Nb5Se2S2 [C2/m], (001) surface, 6.9 Å film by GGA-PBEsol -> work function Φ 3.61 eV
InGaSe2 [P3m1] by HSE06@PBE -> calculated bandgap energy 0.99 eV
Ga4PbSi [R3m, #160], As incorporated on the Pb sublattice (As_Pb), 1 in 4 by PET-OMAD-S (machine-learned potential) -> substitution energy E_sub -0.37 eV
Sn4S7Se [Cm] by PBE+D3(BJ) -> atomic volume 22.9 Å³/atom
PtPb [P6_3/mmc, #194], (11-20) slab, 6.5 Å film by GGA-PBEsol -> average nearest-neighbor distance 2.747 Å, film thickness t from the outermost nuclear positions 4.280 Å, shortest interatomic distance 2.734 Å
GeSiCSn [P3m1, #156], neutral Si interstitial (Si_i), 32-atom cell, from the pure elements by MACE-MPA-0 (machine-learned potential) -> defect formation enthalpy ΔHf 3.05 eV
LaBiO3 [R3c], Pb substituting for Bi, 1 in 6 by GGA-PBE (remark: doubtful: it includes the strain energy of another functional's geometry) -> substitution energy E_sub 0.97 eV
In2SbBi [R3m, #160], (11-20) slab, 7.2 Å film by PW91 -> E_vac − E_CBM 4.01 eV
InGa3TeSe3 [P3m1, #156], neutral Ga antisite on the In site (Ga_In), under -0.75% of biaxial strain in the (0001) plane (on the ordered crystal's own axes), 32-atom cell by PBE+D3(BJ) -> calculated largest energy gap near the Fermi level 0.516 eV, calculated E_LUMO − E_HOMO 0.516 eV
In2Al4NP5 [P1, #1], neutral P antisite on the Al site (P_Al) (site 3 of 4), 24-atom cell, from the pure elements by LDA -> defect formation enthalpy ΔHf 2.31 eV
ordered Ge0.25Si0.75O2 [Immm, #71], (001) slab, 9.1 Å film by GGA-PBEsol -> calculated bandgap energy 2.21 eV
InSbTe2Se, 2D form by GGA-PBE -> E_mix (reference: InSbTe3 and InSbSe3 sheets of the same type) 21.70 meV/atom
BN, sheet by GGA-PBEsol -> E_vac − E_CBM 1.40 eV
ZrSiC2 [R3m, #160], (11-20) slab, 9.9 Å film by HSE06@PBE -> calculated direct gap Eg,dir 1.628 eV
ordered Ge0.75Si0.25O2 [C2, #5] by GGA-PBE -> unit-cell parameter a 7.205 Å, unit-cell parameter b 7.196 Å, c-axis length 7.203 Å
Ge4SiC [P3m1, #156] by LDA -> DOS within ~0.4 eV of EF 0.123 states/eV per atom
YScInN3 [I4mm, #107], C incorporated on the N sublattice (C_N) (next to 4 In, 1 Sc and 1 Y), 1 in 15 by r²SCAN -> total spin magnetic moment of the cell 1 Bohr magnetons, highest spin magnetic moment among all atomic sites 0.522 Bohr magnetons
Li2TaNbO6 [R3, #146] by PBE0 -> calculated largest energy gap near the Fermi level 5.874 eV, calculated E_LUMO − E_HOMO 5.874 eV
WTe2, sheet by optB86b-vdW -> E_vac − E_CBM 3.65 eV
Sn3ZnO4 [P-1, #2] by GGA-PBEsol -> atomic volume 17.1 Å³/atom
NbMo3N4 [P-6m2, #187], W incorporated on the Nb sublattice (W_Nb), 1 in 4 by GGA-PBEsol -> DOS within ~0.4 eV of EF 0.361 states/eV per atom
ordered Sn0.5Si0.5O2 [P-42_1m, #113], In incorporated on the Sn sublattice (In_Sn), 1 in 4 by r²SCAN (remark: doubtful) -> total spin magnetic moment of the cell 0.966 Bohr magnetons
TlNaF2 [R-3m, #166], Mn incorporated on the Na sublattice (Mn_Na), 1 in 7 by GGA-PBEsol -> unit-cell parameter a 3.391 Å, c-axis length 19.31 Å, doped-site bond distance d_avg, averaged over the 6 nearest neighbours 2.088 Å, ΔV_atom/V_atom -1.358 %
Sn2GeN4 [P21/m] by r²SCAN -> atomic volume 15.2 Å³/atom